{"formula": "single gas-phase pair of neutral Tc and Os atoms", "case": "head-on impact, CM-frame energies, lowest electronic state obtained", "xc": "scalar-relativistic LDA", "remark": "not checked against measurements", "closest-approach distance at 300 eV [Å]": 0.945, "closest-approach distance at 1000 eV [Å]": 0.720, "closest-approach distance at 3000 eV [Å]": 0.530}
{"formula": "4H-SiC", "sg": "P63mc", "case": "interstitial Ru, in its lowest form at each charge", "xc": "r2SCAN", "remark": "not checked against measurements", "lowest principal elastic dipole moment at charge +1 and E_F = E_v (positive sign: defect expands the lattice) [eV]": 11.2, "intermediate principal value of the elastic dipole tensor (positive = expansive) for charge state +1, Fermi level at the VBM [eV]": 20.4, "largest principal value of the elastic dipole tensor in charge state +1 with the Fermi level at the VBM (positive for lattice expansion) [eV]": 25.8}
{"formula": "titanium incorporated substitutionally at one site in the highest atomic plane of the stepped iridium (211) surface", "xc": "RPBE on rescaled rev-vdW-DF2 geometries", "remark": "the same calculation in rev-vdW-DF2 missed its lab check on pure metals", "substitution energy E_sub (Ti on the Ir site, elemental solid reference states) [eV]": -2.31, "segregation energy E_seg with respect to the same type of site at a depth of 4.6 Å (negative if this site is favoured) [eV]": 0.11}
{"formula": "CaF2(111) surface", "case": "ligand transfer F* + AlCl(CH3)2 → Cl* + AlF(CH3)2, which hands Cl to a top Ca atom (originally bonded to 7 F), surface unit cell of 1.52 nm²", "xc": "rev-vdW-DF2//r²SCAN+rVV10", "remark": "not checked against measurements", "adsorption energy of the reactant in the initial state, negative when bound [eV]": -1.50, "energy change of reaction, separated reactants to products after desorption [eV]": -0.35, "reaction energy to the adsorbed products, referenced to the separated reactants, excluding desorption [eV]": -1.93, "product desorption energy [eV]": 1.58}
{"formula": "amorphous In-Ga-Zn oxide (In:Ga:Zn = 5:1:3)", "case": "Ga atom (neighbours O at 1.80, 1.88, 1.88 and 1.92 Å; nearest metal In at 2.91 Å), defect-free, quenched sample 1", "xc": "r²SCAN ΔSCF", "remark": "not checked against measurements; a learned potential made the glass", "ΔBE(Ga 2p) relative to the Ga mean in the defect-free film [eV]": 0.17}
{"formula": "gaseous PtI", "case": "name: platinum monoiodide", "xc": "r²SCAN-D4//ωB97X-D3(BJ)", "remark": "not checked against measurements; includes a large, rough spin-orbit shift; an electronic state is unsure; probably a little low, as the bonds to iodine come out too short", "vertical detachment energy of the anion [eV]": 2.09}
{"formula": "gaseous CoH2Cl", "case": "name: chlorodihydridocobalt", "xc": "r²SCAN-D4//ωB97X-D3(BJ)", "remark": "not checked against measurements; the double hybrid and the other functionals disagree; a ground state's spin is unsure; a species has a lower, rearranged form", "vertical ionization potential [eV]": 9.23}
{"formula": "bare Cu(111) surface", "case": "inhibitor layer of 1-hexene (bound by BuCHCH2 → C6H11* + ½ H2), 1.48 nm² surface unit cell", "xc": "optB88-vdW//r²SCAN+rVV10", "remark": "r2SCAN+rVV10 missed its lab check on layers' densities and losses; the full layer is unfavourable at 200 °C and 100 Pa", "maximum coverage before sites run out or added molecules gain over 0.5 eV less than the first [molecules per nm²]": 2.7}
{"formula": "gas-phase dissociative ionization e⁻ + SiMe(OEt)2 → Si(OEt)2⁺ + CH3 + 2 e⁻", "xc": "CCSD(T)//ωB97X-D3(BJ)", "remark": "not checked against measurements", "minimum energy thermochemically required for the reaction at 0 K [eV]": 10.06}
{"formula": "single Co adatom on Mo(110) with W in a quarter of its top layer", "xc": "PBEsol", "remark": "the same calculation in r2SCAN+rVV10 missed its lab check on metal adatoms; functionals disagree on its spin; the added element's arrangement is assumed", "adsorption energy relative to the free atom (negative = bound) [eV]": -5.340}
{"formula": "single gas-phase pair of neutral V and I atoms", "case": "vs. E_cm, classical scattering on the repulsive part of V(r), lowest state found", "xc": "scalar-relativistic LDA", "remark": "not checked against measurements", "σ_m at 100 eV [Å²]": 4.67, "σ_m at 300 eV [Å²]": 2.87, "σ_m at 1000 eV [Å²]": 1.48, "σ_m at 3000 eV [Å²]": 0.765}
{"formula": "the gas-phase reaction B(vinyl)3 → BH(vinyl)2 + C2H2", "xc": "ωB97M-V//PBE0-D3(BJ)", "remark": "not checked against measurements", "ΔH_rxn at 298 K [kJ/mol]": 188.6, "ΔG (298 K, 1 bar) [kJ/mol]": 145, "ΔG (500 K, 1 bar) [kJ/mol]": 112, "ΔG (700 K, 1 bar) [kJ/mol]": 80}
{"formula": "BaAg2", "sg": "P6/mmm", "case": "r2SCAN structure", "xc": "r²SCAN + Boltzmann transport with a constant relaxation time", "remark": "this method missed its lab check on Hall coefficients for a constant mean free path", "initial slope dρ_H/dB of the ordinary Hall resistivity for B ∥ a at 295 K (negative if electron-like) [×10⁻¹⁰ m³/C]": -4.39, "low-field ordinary Hall coeff. (295 K, B ∥ c, n-type negative) [×10⁻¹⁰ m³/C]": -4.89, "orientationally averaged weak-field ordinary Hall coefficient at 295 K [×10⁻¹⁰ m³/C]": -4.55}
{"formula": "the aqueous reaction H2O + [Ga(OH)3(NH2)]⁻ → NH3 + [Ga(OH)4]⁻", "case": "undissociated molecules at 1 mol/L in pure water, no explicit solvent", "xc": "r²SCAN-D4/SMD//B3LYP-D4", "remark": "checked against only a few measurements", "Gibbs free energy of reaction at 25 °C [kJ/mol]": -52.5}
{"formula": "adsorbate-free Sb-terminated Si(001) surface with 2×1 periodicity", "case": "neutral P atom on Si's site, surface cell area 2.36 nm²", "xc": "r²SCAN+rVV10", "remark": "this method missed its lab check", "E(layer 2) − E(layer 9) [eV]": 0.07, "segregation energy from layer 9 to layer 3 (between dimer rows), negative if favorable [eV]": 0.20, "ΔE_seg (L9 → L4, trough site between dimer rows), <0 favourable [eV]": 0.14, "E(layer 4, under a dimer row) − E(layer 9) [eV]": -0.09, "E(layer 6) − E(layer 9) [eV]": 0.00}
{"formula": "a-SiO2 (4.1 OH/nm²)", "case": "N atom (in C9H24HfN3; bonded to 2 C and Hf; accepting an H bond from O) of the adsorbed product of the step O-H* + Hf(NEtMe)4 → O-Hf(NEtMe)3* + HNEtMe, adsorbed at a surface density of 0.69 × 10¹⁴ per cm²", "xc": "r²SCAN ΔSCF on r²SCAN+rVV10 geometries", "remark": "not checked against measurements; one small patch, and a learned potential made the glass; the surface is metastable, as it has a lower form; the product may have lower forms", "N 1s core-electron binding energy (CEBE) relative to that of N with 2 C and one Hf as bonded neighbors in the free TEMAH molecule [eV]": 0.90, "N 1s binding energy shift excluding final-state screening, with respect to N bonded to 2 C and Hf in gas-phase TEMAHf [eV]": 1.38, "final-state contribution to the N 1s core-level shift relative to N bonded to 2 C and Hf in gas-phase Hf(NEtMe)4 [eV]": -0.48}
{"formula": "cubic Si", "sg": "No. 227", "case": "cleavage through a sheet of interstitial Li in the (111) plane, Li coverage 1.95 atoms nm⁻² or 1 per 4 primitive 1×1 cells, no net cell charge, cleavage through a 2.36 Å interlayer gap", "xc": "r2SCAN", "tensile stress across the cleavage plane when rigidly opened by 0.25 Å [GPa]": 14.8, "tensile stress across the cleavage plane when rigidly opened by 0.45 Å [GPa]": 17.8, "tensile stress across the cleavage plane when rigidly opened by 0.52 Å [GPa]": 18.0, "tensile stress across the cleavage plane when rigidly opened by 0.65 Å [GPa]": 17.7, "tensile stress across the cleavage plane when rigidly opened by 0.9 Å [GPa]": 16.1, "tensile stress across the cleavage plane when rigidly opened by 1.4 Å [GPa]": 11.9}
{"formula": "the gas-phase reaction Ir(Me-amd)(C2H4)2 → Ir(C2H4)2 + Me-amd", "case": "Me-amd: N,N'-dimethylacetamidinato", "xc": "ωB97M-V//PBE0-D3(BJ)", "remark": "not checked against measurements; unsure, as CCSD(T) disagrees", "bond dissociation enthalpy (BDE) at 298 K [kJ/mol]": 322.8, "ΔG (298 K, 1 bar) [kJ/mol]": 266, "ΔG (500 K, 1 bar) [kJ/mol]": 225, "ΔG (700 K, 1 bar) [kJ/mol]": 184}
{"formula": "BN", "sg": "F-43m", "case": "Si on B's site, charge -1", "xc": "r2SCAN", "remark": "such values missed their lab check, which had only other elements", "initial-state B 1s BE shift vs. the perfect crystal (avg. of 2 atoms, 5.0 Å from defect center) [eV]": -0.90}
{"formula": "gaseous Si(nPr)F3", "case": "name: trifluoro(propyl)silane", "xc": "r²SCAN-D4//ωB97X-D3(BJ)", "remark": "this method's mean absolute error is over its lab check's limit; the ion is at best metastable; a dipole-bound anion wouldn't show in this basis", "AEA [eV]": -0.73}
{"formula": "fluorinated monoclinic HfO2(-111), with 18.3 F per nm²", "case": "surface O atom (bonded to 3 Hf; 1.8 Å below the surface's top heavy atom; one of 3 alike)", "xc": "r²SCAN+rVV10", "remark": "the surface is metastable, as it has a lower form", "shortest O-Hf bond distance [Å]": 1.96, "longest O-Hf bond distance [Å]": 2.14}
{"formula": "SiN(C(CH3)(NCH3))(CH3) on CoSi(100) with mixed Co–Si termination", "xc": "r²SCAN+rVV10//rev-vdW-DF2", "remark": "the same calculation in rev-vdW-DF2 missed its lab check; the slab's lower magnetic state isn't used", "formation energy ΔE_f with respect to gaseous CH4, NH3, SiH4 and H2 [eV]": 3.09}
{"formula": "solid Al(iPr-guan)2H", "case": "molecular crystal, space group P21/c, Z = 4 in the primitive cell", "xc": "rev-vdW-DF2", "remark": "this method missed its lab check on differences between like compounds; this functional's sublimation energies depend on the pseudopotentials", "magnitude of the static lattice energy (vibrations neglected) [kJ/mol]": 135.4, "enthalpy of sublimation at 298 K, estimated as the static sublimation energy minus 2RT [kJ/mol]": 130.4, "energy cost of breaking up the lattice into free molecules without geometry relaxation [kJ/mol]": 143.9, "energy change on relaxing an isolated molecule from its crystal geometry [kJ/mol]": -8.5}
{"formula": "orthorhombic Si2CN4", "sg": "No. 41", "case": "Al_i center", "xc": "DD-RSH-CAM", "Al–N nearest-neighbour bond length for charge -4 [Å]": 1.90}
{"formula": "gaseous MoO(acac)2", "case": "name: bis(acetylacetonato)oxomolybdenum", "xc": "binary-encounter-Bethe (BEB) theory on Hartree-Fock orbitals with an ωB97M-V threshold", "remark": "not checked against measurements; its ionization threshold is unsure; Hartree-Fock's electronic state may differ from DFT's", "total electron impact ionisation cross-section at 8 eV [Å²]": 0.483, "total electron impact ionisation cross-section at 10 eV [Å²]": 1.11, "total electron impact ionisation cross-section at 12 eV [Å²]": 2.08, "total electron impact ionisation cross-section at 15 eV [Å²]": 4.18, "total electron impact ionisation cross-section at 20 eV [Å²]": 10.4, "total electron impact ionisation cross-section at 30 eV [Å²]": 20.7}
{"formula": "SiH3 adlayer on the Si-terminated PtSi(011) surface (axes b < a < c)", "case": "1.58 nm² surface supercell", "xc": "optB88-vdW//rev-vdW-DF2", "remark": "not checked against measurements", "E_f per adsorbate at 0.6 nm⁻² (average, referenced to SiH4(g) and H2(g)) [eV]": -0.91, "E_f per adsorbate at 2.5 nm⁻² (average, referenced to SiH4(g) and H2(g)) [eV]": -0.94, "E_f per adsorbate at 3.8 nm⁻² (average, referenced to SiH4(g) and H2(g)) [eV]": -0.92, "E_f per adsorbate at 5.1 nm⁻² (average, referenced to SiH4(g) and H2(g)) [eV]": -0.91, "E_f per adsorbate at 5.7 nm⁻² (average, referenced to SiH4(g) and H2(g)) [eV]": -0.81, "E_f per adsorbate at 6.3 nm⁻² (average, referenced to SiH4(g) and H2(g)) [eV]": -0.72}
{"formula": "free-standing (110) slab of tetragonal (P42/nmc) ZrO2 with 4 cation layers", "case": "indexed with a = 3.6 Å, b = 3.6 Å, c = 5.2 Å, slab cell relaxed in plane at fixed symmetry, per-area values normalized to the as-cut area, no adsorbates", "xc": "HSE06 on r²SCAN+rVV10 geometries", "remark": "not checked against measurements; keeps its phase only while its symmetry is held; the k-mesh can miss a band edge", "ionization energy averaged over both surfaces [eV]": 8.32, "mean electron affinity of the two faces [eV]": 3.72, "computed VBM–CBM gap (counting any surface states) [eV]": 4.60}
{"formula": "oxygen interstitial in an platinum(111)/amorphous ZrO2/platinum(111) stack", "case": "interface 1, 1.1 Å from the electrode's surface plane, 9.9×10¹³ /cm²", "xc": "r2SCAN", "remark": "one site in one model; only its sign was checked against measurements", "change in the barrier to electrons at the gate electrode (positive when the effective work function goes up) [eV]": -0.01}
{"formula": "interstitial phosphorus impurity just beneath the (111) face of aluminum", "case": "most stable subsurface site at depths of 2.15 to 4.3 Å, 2.0 P per nm²", "xc": "rev-vdW-DF2", "remark": "a host atom moved far off its site; metastable, as a structure with a displaced host atom lies lower", "lowest of the three vibrational frequencies of P (host atoms fixed) [cm-1]": 190, "intermediate frequency among the three frozen-host vibrational modes of the phosphorus atom [cm-1]": 199, "largest of the three phosphorus vibration frequencies in the rigid-lattice approximation [cm-1]": 328}
{"formula": "amorphous In-Ga-Zn oxide (In:Ga:Zn = 4:1:1)", "case": "O atom (of a hydroxyl; neighbours In at 2.18 Å (which has 6 O), In at 2.21 Å (6 O); H at 0.980 Å; 0.98 Å from the defect) at interstitial H (charge -1; as a hydroxyl; nearest metals In at 2.3 Å, Zn at 2.4 Å, In at 2.6 Å, In at 2.7 Å and In at 3.4 Å)", "xc": "LAK on r²SCAN geometries", "remark": "such values missed their lab check; a learned potential made the glass; it may ionize in a larger cell; metals trap two of the electrons, and in HSE06 such forms are almost never as stable as charge +1; includes a lasting rearrangement of the glass", "oxygen-17 quadrupolar coupling C_Q [MHz]": -5.72, "η (EFG)": 0.60}
{"formula": "polar orthorhombic (Pca21) ZrO2 with Gd on 12.5% of the cation sites and Nb on 12.5% of the cation sites", "case": "stress-free, one quasi-random Zr24Gd4Nb4O64 cell, uniform polarization reversal through the tetragonal structure", "xc": "LDA", "remark": "the same calculation in r2SCAN+rVV10 missed its lab check; real films switch at far lower fields", "forward-switching intrinsic E_c, from the steepest gradient of the energy–polarization path [MV/cm]": 8.0, "intrinsic coercive field for backward switching, from the steepest slope of the energy path [MV/cm]": 7.7}
{"formula": "(001) slab of HfO2 in the polar orthorhombic Pca2_1 phase between the NiO2 faces of shorted LaNiO3(001) electrodes", "case": "8 cation planes thick, cubic perovskite LaNiO3 strained to fit the film, abrupt single-domain model, polarization counted from cubic fluorite, planes counted from the interface that the polarization points away from", "xc": "r²SCAN+rVV10", "remark": "not checked against measurements; the electrode is strained by up to 6.6%; an electrode reconstructed", "mean Bader charge per cation in cation plane 7 [e]": 2.66, "mean Bader charge per cation in cation plane 8 [e]": 2.65}